Q: What does DFT-PBEsol give for the Hf vacancy in m-HfO2 (in the q = -4 charge state) (remark: a lower structure may have been missed; this charge state may not be the stable one)?
A: The distance from the vacancy to the nearest O atom is 2.12 Å, the distance of the 2nd closest O atom from the vacancy site is 2.16 Å, the distance of the 3rd closest oxygen atom from the vacancy center is 2.31 Å, the distance from the vacancy site to the 4th closest O atom is 2.35 Å, the distance from the vacancy site to the 5th closest O atom is 2.39 Å and the distance from the vacancy site to the 6th closest O atom is 2.41 Å.

Task: estimate the LAK on r²SCAN geometries result for an O atom (bonded to 2 In and 1 Ga; 2.26 Å from the defect) at an O vacancy holding two H (charge +2; as one H on metal and a hydroxyl; the missing O was bonded to 1 In, 1 Ga and 2 Zn; nearest metals Ga at 1.8 Å, In at 2.1 Å, Zn at 2.4 Å, Zn at 2.5 Å and In at 3.5 Å) in a-InGaZnO4 (cooling rate 270 K/ps) (remark: such values missed their lab check; a learned potential made the glass).
Answer: oxygen-17 quadrupolar coupling C_Q 4.22 MHz

Q: What does transition-state theory on HSE06-D3(BJ)//r²SCAN+rVV10 give for the reaction O-H* + HfCp2Cl2 → O-Hf(C5H5)2Cl* + HCl (HfCp2Cl2 = dichlorobis(cyclopentadienyl)hafnium) at a full inhibitor layer of (dimethylamino)trimethylsilane (bound by SiMe3(NMe2) + H* → SiC3H9* + C2H7N; 2.8 per nm²) on amorphous SiO2 with 4.1 OH per nm² (1.45 nm² cell, gas at 10 Pa) (remark: not checked against measurements; a higher saddle may lie on the way; one patch of a glass that a learned potential made; the slab has a lower form; with estimated vibrations)?
A: The log10[k(250 °C)/s⁻¹] for the adsorbed precursor state reacting is -20.2.